First-principles data

An ordered monolayer of the aminosilane C16H34F3NSi (O-H* + R-SiMe2(NMe2) → O-SiMe2R* + HNMe2, R = 12,12,12-trifluorododecyl) on 4H-SiC (0001) bearing a single OH on each uppermost Si atom was studied in r2SCAN+rVV10 on rev-vdW-DF2 geometries (remark: this kind of calculation missed its lab check; on the hexagonally stacked one of this polytype's two terraces; at one density or more, the reference surface relaxed to a lower form), where its packing density with the lowest energy per molecule among 2.04, 2.44 and 3.05 equals 2.04 molecules/nm².
Within r2SCAN+rVV10, the etch step (*Si)2GeCl2 → the surface without it + GeCl2(g) (GeCl2 leaving; once the site has reacted with 1 HCl) on (2×1) Si0.5Ge0.5(100) with one chlorine atom chemisorbed on each atom of the surface dimers (at the Ge that starts bonded to Cl at 2.17, Cl at 2.19, Si at 2.41 and Si at 2.43 Å, whose 2.43 Å bond breaks, whose 2.41 Å bond breaks, 1.22 nm² cell) (remark: includes the strain of a crowded layer; its k-points omit Γ, so the gap may be too wide; one random arrangement of the alloy) is found to have a vacuum-referenced highest occupied eigenvalue of the slab prior to the step of -6.31 eV, a slab conduction band minimum (CBM) including surface states, relative to vacuum, before reaction of -4.84 eV, a highest occupied energy level of the slab relative to vacuum after the reaction step and removal of any gaseous product of -6.25 eV and a slab LUMO energy vs. vacuum after reaction, with any gas-phase product removed of -5.61 eV.
An O atom (bonded to 2 In, 1 Ga and 1 Zn; 3.93 Å from the defect) at interstitial H (charge -1; as a hydroxyl; nearest metals Ga at 2.3 Å, In at 2.7 Å, Zn at 2.7 Å, In at 2.9 Å and In at 3.0 Å) in amorphous multicomponent oxide with In, Ga and Zn cations in a mole ratio of 2:1:3 was studied in r²SCAN (remark: not checked against measurements; a learned potential made the glass; the structure isn't a minimum in HSE06; it may ionize in a larger cell; metals trap two of the electrons, and in HSE06 such forms are almost never as stable as charge +1; without the cell's charged background, about 0.2 eV higher per unit of positive charge; with the core hole its sign may differ), where its initial-state O 1s binding energy relative to the average for oxygen in the defect-free film equals 0.16 eV and its initial-state oxygen 1s core-electron binding energy minus that of the same atom without the defect equals 0.15 eV.
HF-induced splitting of GeH(SiH3)(OH)-SiH3 (SiGe model cluster) at its Ge–Si bond with H3O⁺ as co-reactant under aqueous conditions (3 further explicit waters, etchant at 1 mol/L, its parts already together, direct path with no adduct) was studied in PBE0-D3(BJ)/SMD//B3LYP-D4 (remark: this method missed its lab check), where its Gibbs free energy of association of the separated reactants into the reactant complex at 25 °C equals 7.0 kJ mol⁻¹, its G_rel of the TS (Ge–F formation + Ge–Si scission + 3 H transfers, 25 °C, zero at isolated reactants) equals 153.8 kJ mol⁻¹ and its ΔG of the product complex vs. separated reactants (25 °C) equals 4.5 kJ mol⁻¹.
Within LC-ωPBE-D3(BJ)/SMD//B3LYP-D4, the aqueous cleavage of the Si-O bond of Si(CH3)2-O in the ring Si(CH3)2O(SiH2O)3 (a cluster model of a low-k organosilicate) by F⁻ (3 further explicit waters, etchant at 1 mol/L, associative path) (remark: this method missed its lab check) is found to have a ΔG‡ at 25 °C (maximum rise in G from the reactants or any prior minimum) of 90.0 kJ mol⁻¹ and a log10(k_Eyring/s⁻¹) per bond at 25 °C with 1 mol/L etchant of -3.0.
the reaction RhF6* → RhF5* + F* on Si-terminated MnP-type RhSi(011) (axes b < a < c) precovered with 12.6 H per nm² (1.58 nm² cell) was studied in harmonic transition-state theory on optB88-vdW//rev-vdW-DF2 (remark: the same calculation in rev-vdW-DF2 missed its lab check on clean surfaces' barriers; it may split as it lands; may be too fast, as any rise to the separated fragments isn't counted), where its log10 of the forward rate coefficient in s⁻¹ at 200 °C equals 11.1, its log10 of the forward rate coefficient in s⁻¹ at 300 °C equals 11.4 and its log10 of the forward rate coefficient in s⁻¹ at 400 °C equals 11.6.
The etch step (*O)3Si(OH) + HF(g) + HF(g) → (*O)2SiF(OH) + *OH + HF(g) (HF breaking the Si-O back bond, with a second HF as the proton's relay) on α-quartz SiO2(10-10) with 7.6 vicinal silanols per 100 Å² (1.31 nm² cell) was studied in HSE06-D3(BJ)//r2SCAN+rVV10 with a ωB97M-V cluster correction (remark: r2SCAN+rVV10 missed its lab check on barriers; a better way to the gas may need less), where its overall activation energy (maximum energy rise from any state to any later state, desorption included) equals 2.61 eV.
Within r²SCAN, an O vacancy holding one H (charge 0; as H on metal; the missing O was bonded to 1 In and 2 Ga; nearest metals Ga at 1.8 Å, Ga at 2.0 Å, In at 2.4 Å, Zn at 3.3 Å and In at 3.6 Å) in amorphous multicomponent oxide with In, Ga and Zn cations in a mole ratio of 1:3:2 (remark: not checked against measurements; a learned potential made the glass; this form is never the stable one in HSE06) is found to have an rms width of the whole ESR spectrum from In, Ga and H hyperfine coupling of 661.0 mT, a residual In, Ga and H hyperfine-induced ESR width without the dominant nucleus (SD of the full spectrum about its centre) of 14.3 mT and an unpaired-spin participation ratio relative to the cell size (about 170 atoms) of 0.027.
initially bare Si-Co-Si-trilayer-terminated CoSi2(111) after adsorption of 3.6 S per nm² (1.10 nm² cell) was studied in r2SCAN+rVV10 (remark: a rebuilt layer, which a real surface needn't reach; from a provisional projection), where its mean ICOHP of the intact Co–Si back bonds before modification, for surface Co bonded to 1 S of the added atoms equals -2.01 eV and its mean ICOHP of the intact Co–Si back bonds after modification, for surface Co bonded to 1 added S equals -1.91 eV.
A Hf atom (bonded to 6 O at 2.00 to 2.21 Å; 3.8 Å from the defect's centre; 5.6 Å into the amorphous HfO2 from the interface) at an O vacancy (charge 0; 6.6 Å into the amorphous HfO2 from the interface) in a stack of (001)Si/HfO2 structure was studied in HSE06 ΔSCF (remark: atoms' shifts narrowly missed their lab check; one small model of the interface; the frozen core made Hf's shifts 21% too large in test molecules), where its Hf 4f core-level shift relative to the same atom in the defect-free structure equals -0.02 eV.
Within r²SCAN, interstitial In (In_i) diffusion in tantalum diboride (TaB2) (P6/mmm, #191) (remark: not checked against measurements; the ideal crystal is unstable in this method) is found to have an Em in the (001) plane of 2.30 eV, an upper bound on the migration barrier for three-dimensional diffusion of 5.22 eV, a solution energy at the highest saddle point, relative to bulk In of 14.91 eV, a relative energy of the true interstitial configuration, referenced to the most stable configuration with the atom on a host site of 0.46 eV and a diffusion barrier between interstitial sites, excluding paths that rest on a host atom's site of 4.73 eV.
An O atom (bonded to 3 Ga; 3.28 Å from the defect) at interstitial H (charge -1; as a hydroxyl; nearest metals Ga at 2.3 Å, Ga at 2.5 Å, In at 2.6 Å, Ga at 2.6 Å and In at 2.9 Å) in amorphous In-Ga oxide (In:Ga = 1:1) was studied in r²SCAN (remark: not checked against measurements; a learned potential made the glass; metals trap two of the electrons, and in HSE06 such forms are almost never as stable as charge +1; includes a lasting rearrangement of the glass; without the cell's charged background, about 0.2 eV higher per unit of positive charge; with the core hole its sign may differ), where its initial-state O 1s binding energy relative to the average for oxygen in the defect-free film equals -0.08 eV and its initial-state oxygen 1s core-electron binding energy minus that of the same atom without the defect equals 0.10 eV.
O vacancy with 2 added F atoms near the monoclinic HfO2(001)/amorphous SiO2 interface (1.5 Å into the monoclinic HfO2 from interface 1) was studied in HSE (remark: one site in one model), where its net magnetic moment (spin only) in charge state -2 equals 0.00 Bohr magnetons.
Within DD-PBE0 on HSE06 geometries, a Mg_Ga-Al_Ga pair in β-gallia (charge +1, spin 1, on the Ga site with 6 O at a mean 2.00 Å and the Ga site with 6 O at a mean 2.00 Å, about C1 symmetry, nucleus: Ga with 4 O at 1.80 to 1.93 Å, 3.63 Å from the atom with the most spin) (remark: the isotropic part lacks core polarization) is found to have a ⁶⁹Ga isotropic hyperfine coupling of -37.3 MHz and a dipolar hyperfine coupling T(⁶⁹Ga) (A∥ = A_iso + 2T) of 1.04 MHz.
Mo substituting for Al at the Σ3 (111)[1-10] symmetric tilt grain boundary in CsCl-type NiAl (1.76 solute atoms per nm²) was studied in r²SCAN (remark: not checked against measurements), where its energy of segregation from the same kind of site in bulk NiAl to the most stable site (negative if bound) equals -0.80 eV.
Within DD-r2SCAN, an O_i-Pt_Si pair in diamond cubic silicon (in its lowest form at each charge) is found to have a relaxation volume ΔV_rel of the 0 charge state of 9.6 Å^3, a minimum dE_f/dε over defect orientations for biaxial tensile strain in the (001) plane, charge state 0 of -142 meV/%, a maximum dE_f/dε over defect orientations for biaxial tensile strain in the (001) plane, charge state 0 of 60 meV/%, a minimum ∂E_form/∂ε over orientations, uniaxial tension along [110] with lateral relaxation, charge state 0 of -148 meV/% and a strain derivative of the defect formation energy for uniaxial stress along [110] (tensile strain positive), charge state 0, maximum over defect orientations of 84 meV/%.
Within TASK, a Si dangling bond (backed by three Si, a centre of the Pb family) with added O near the interface of SiO2 on fully strained Si0.75Ge0.25(110) (a∥ = a_Si) (0.8 Å into the Si0.75Ge0.25 from interface 2) (remark: one site in one model; one charge is only metastable; a lower structure may be missing; the passivant also bonds to other atoms; the defect moves or rebonds away from this site; a nearby site is lower; a lower state of another sort isn't counted; the same calculation in HSE06 missed its lab check) is found to have an Et − Ev (0/-1), Si0.75Ge0.25 of 1.18 eV.
Within PBE0-D3(BJ)//ωB97X-D3(BJ), the gas-phase dissociative electron attachment e⁻ + P(NEtMe)2(OH) → P(NEtMe)(OH) + NEtMe⁻ (remark: not checked against measurements) is found to have a thermodynamic threshold energy at 0 K of 2.40 eV.
Within r2SCAN on r2SCAN+rVV10 geometries, a surface Ta atom (bonded to H and 10 Ta; level with the adsorbate-free surface's top heavy atom; one of 3 alike) beside reacted AsH3 (split into As (on Ta) and 3 × H (on Ta)) on adsorbate-free Ta(110) (coverage 0.81 per nm²) (remark: other products may be lower) is found to have a Ta Bader charge (ground state) of 0.06 e, a net Bader charge of the core-ionized tantalum atom, core-hole charge included of -0.64 e and an initial-state ΔBE(Ta 4f7/2) range across like atoms (max − min) of 0.13 eV.
An ordered monolayer of the carboxylic acid C3H6O2 (R-COOH → RCOO* + H*, R = ethyl, H* on a surface anion) on bare rutile SnO2(110) was studied in optB88-vdW on rev-vdW-DF2 geometries (remark: not checked against measurements; sensitive to the slab's thickness; a small difference, which magnifies errors), where its reaction energy per additional molecule as coverage goes from 2.33 to 3.11 nm⁻² (negative if favourable) equals -2.1 eV.
Within HSE, V_O defect in amorphous In-Sn-Zn oxide, In/Sn/Zn = 4/1/1 (mean over sites) (remark: a learned potential made the glass; not checked against measurements) is found to have a lowest one-hop vacancy diffusion barrier, q = +2 of 0.64 eV.
An In atom (neighbours O at 2.01, 2.02, 2.12, 2.33 and 2.43 Å; nearest metal In at 3.14 Å; 3.89 Å from the defect) at interstitial H (charge +1; as a hydroxyl; nearest metals Ga at 2.3 Å, Ga at 2.6 Å, In at 2.8 Å, Zn at 2.9 Å and In at 3.0 Å) in amorphous InGaZnO4 (cooled at 3 K/ps) was studied in r2SCAN ΔSCF (remark: not checked against measurements; a learned potential made the glass; includes a lasting rearrangement of the glass; without the cell's charged background, about 0.2 eV higher per unit of positive charge), where its indium 3d core-level binding energy minus its mean value in the film without defects equals -0.05 eV.
Within HISS + transition-state theory with a kT/h prefactor, the interface of SiO2 on Si0.5Ge0.5(001) (strained to match Si) with a nearby Si dangling bond whose three back bonds go to Ge, O and Si (0.7 Å into the Si0.5Ge0.5 from interface 2, total charge 0, reaction: Si-H → bare Si + H on a nearby anion) (remark: one path at one site in one model; the same calculation in HSE06 missed its lab check) is found to have a log10 of the ZPE-corrected forward rate constant in s⁻¹ at 125 °C of -30.1, a log10 of the ZPE-corrected forward rate constant in s⁻¹ at 400 °C of -12.3, a zero-point-corrected log10 of the reverse reaction rate in s⁻¹ at 125 °C of 5.9 and a zero-point-corrected log10 of the reverse reaction rate in s⁻¹ at 400 °C of 9.0.
Within r2SCAN ΔSCF, Al on Y's site next to Zr on Y's site in cubic Y2O3 (Ia-3) (charge +1, on the Y site with 6 O at 2.28 Å and the Y site with 6 O at 2.25 to 2.33 Å, atom: Al with 4 O at 1.81 to 1.91 Å, part of the defect) (remark: such values missed their lab check, which had only other elements) is found to have an Al 2p binding energy minus that of aluminum substituting for yttrium in charge state 0 of 0.41 eV, an initial-state contribution to the Al 2p core-level shift relative to substitutional Al on the Y site in charge state 0 of 0.40 eV and a final-state component of the Al 2p CLS (vs. Al_Y with q = 0) of 0.01 eV.
Within PBEsol on HSE06 geometries, Cd on Ga's site next to Fe on Ga's site in wurtzite GaN (P63mc) (charge 0, spin 2, about C1 symmetry, nucleus: Cd with 4 N at 2.16 to 2.24 Å, part of the defect, 3.2 Å from the atom with the most spin) is found to have a net spin within the atom's Voronoi cell of 0.004 electrons.
Within r²SCAN, N trapped at a vacancy of Si in Mo3Si (Pm-3n) (N next to 4 Mo, one Mo atom moved from its own site to a site of Si, including the vacancy's formation, N taken from NH3 with release of H2, removed Si referred to the pure element) (remark: not checked against measurements) is found to have a heat of solution without zero-point correction of 4.94 eV and an E_sol (with ZPE) of 4.52 eV.
Within r²SCAN, a Zn atom (bonded to 5 O; 3.68 Å from the defect) at an O vacancy (charge +2; the missing O was bonded to 2 In, 1 Ga and 1 Zn; nearest metals In at 2.4 Å, In at 2.5 Å, Ga at 2.6 Å, Zn at 2.9 Å and Zn at 3.0 Å) in amorphous multicomponent oxide with In, Ga and Zn cations in a mole ratio of 3:2:1 (remark: such values missed their lab check; a learned potential made the glass) is found to have a C_Q (e²qQ/h) of ⁶⁷Zn of 8.2 MHz and an EFG asymmetry parameter η of 0.88.
Within r²SCAN, Au substituting for Ta in amorphous Ta50Si20N30 (mean over sites) (remark: not checked against measurements; a learned potential made the glass; only 1 site gave a value; sites were chosen for an easy hop of the host's atom) is found to have a solute–vacancy binding energy for an adjacent Ta vacancy (positive = attraction) of 0.77 eV.
A Ga atom (neighbours O at 1.87, 1.88, 1.94 and 2.22 Å; H at 1.73 Å; nearest metal Zn at 2.99 Å; 1.73 Å from the defect) at an O vacancy holding two H (charge +2; as one H on metal and a hydroxyl; the missing O was bonded to 1 In, 1 Ga and 1 Zn; nearest metals Ga at 2.0 Å, In at 2.2 Å, Zn at 2.2 Å, Ga at 3.2 Å and Ga at 3.8 Å) in amorphous multicomponent oxide with In, Ga and Zn cations in a mole ratio of 1:4:1 was studied in LAK ΔSCF on r2SCAN geometries (remark: not checked against measurements; a learned potential made the glass; without the cell's charged background, about 0.2 eV higher per unit of positive charge), where its gallium 2p core-level binding energy minus its mean value in the film without defects equals 0.49 eV.
Rh_W in tungsten disilicide (WSi2) (I4/mmm, #139) (rich limits set by the pure elements or spontaneous vacancies, ignoring other compounds) was studied in PBEsol on r2SCAN geometries (remark: not checked against measurements; may not be converged with the cell's size), where its Rh impurity formation energy in the W-rich limit, referenced to bulk Rh equals 0.83 eV and its Rh impurity formation energy in the Si-rich limit, referenced to bulk Rh equals -0.51 eV.
Within r2SCAN-D4/SMD//B3LYP-D4, the aqueous cleavage of the Si-O bond of Si(CH3)(OH)2-OSiH3 (a cluster model of a low-k organosilicate) by HF2⁻ (1 further explicit water, etchant at 1 mol/L, associative path) (remark: this method missed its lab check; with so few waters the separated reactants lie too high, so the etchant seems too reactive) is found to have a Gibbs free energy of association of the separated reactants into the reactant complex at 25 °C of 1.1 kJ mol⁻¹, an activation free energy from the separated reactants to the first transition state (Si–F bond formation) at 25 °C of 49.8 kJ mol⁻¹, a ΔG(INT) vs. separated reactants (adduct, 25 °C) of 38.6 kJ mol⁻¹, a ΔG‡ of the second TS (Si–O scission with H transfer, 25 °C) measured from the separated reactants of 47.7 kJ mol⁻¹ and a ΔG of the product complex vs. separated reactants (25 °C) of -2.1 kJ mol⁻¹.
Within r2SCAN on HSE06 geometries, a V_Zn-S_O pair in wurtzite zinc(II) oxide (charge +1, spin 1/2, about C1 symmetry) is found to have a total net spin on oxygen atoms of 0.47 electrons, a total net spin on sulfur atoms of 0.43 electrons and a total net spin on zinc atoms of 0.10 electrons.